DFT results

crystal	symmetry	case	functional	result
UScS3	#63	yttrium replacing scandium, sublattice concentration 1/6	DFT (LDA)	density of states within about 0.4 eV of the Fermi energy 1.404 states/eV per atom; spin polarisation of the electronic states near the Fermi level 76.42 %; net μ_spin per cell 14.34 Bohr magnetons; maximum local spin moment 1.990 Bohr magnetons
LaZrPd2Sb2	#164	-	DFT-PBEsol	computed band gap E_g 0.00 eV